DFT results

According to WC, neutral Vac<sub>Pt</sub> in CaCuPtO<sub>4</sub> (calcium copper platinum oxide) (Imma) (28-atom cell) (remark: doubtful: the moment doesn't fit the electron count, so bands are partly filled on this k-mesh) has a net μ<sub>spin</sub> per cell of 1.168 μB and a largest single-site spin moment (m<sub>max</sub>) of 0.153 μB.
At the HSE12 level, neutral Vac<sub>Na</sub> in NaGdS<sub>2</sub> (sodium gadolinium sulfide) (R-3m) (28-atom cell) shows a net μ<sub>spin</sub> per cell of 48 μB and a largest single-site spin moment (m<sub>max</sub>) of 6.877 μB.
At the r²SCAN+rVV10 level, neutral Pb<sub>S</sub> (next to 3 Bi and 3 Pb) in Bi<sub>2</sub>Pb<sub>2</sub>Po<sub>2</sub>S<sub>3</sub> (P-3m1) (36-atom cell) shows a net μ<sub>spin</sub> per cell of 2 μB and a largest single-site spin moment (m<sub>max</sub>) of 0.423 μB.
According to r²SCAN-L, vanadium replacing Ni in rhombohedral LaNiO<sub>3</sub> (25% V) has a net μ<sub>spin</sub> per cell of 4.997 μB and a largest single-site spin moment (m<sub>max</sub>) of 1.446 μB.
According to DFT-r2SCAN, a neutral Pb vacancy in PbCdBr2I2 (C2/m) (36-atom cell) (remark: doubtful: the moment doesn't fit the electron count, so bands are partly filled on this k-mesh) has a net μ<sub>spin</sub> per cell of 0.985 μB and a largest single-site spin moment (m<sub>max</sub>) of 0.054 μB.
At the DFT-HSE06 level, neutral Vac<sub>Mn</sub> (site 3 of 3) in Mn<sub>3</sub>O<sub>8</sub>Te (P2) (24-atom cell) shows a net μ<sub>spin</sub> per cell of 15 μB and a largest single-site spin moment (m<sub>max</sub>) of 2.864 μB.
According to DFT-r2SCAN, Sn<sub>Ga</sub> in Y<sub>3</sub>GaS<sub>6</sub> (yttrium gallium sulfide) (Cmc2<sub>1</sub>) (1 in 4) has a net μ<sub>spin</sub> per cell of 1 μB and a largest single-site spin moment (m<sub>max</sub>) of 0.217 μB.
At the DFT-r2SCAN level, Ni<sub>Se</sub> (3-fold site) in Bi<sub>2</sub>O<sub>10</sub>Se<sub>3</sub> (C2/c) (1 in 6) shows a net μ<sub>spin</sub> per cell of 4 μB and a largest single-site spin moment (m<sub>max</sub>) of 1.920 μB.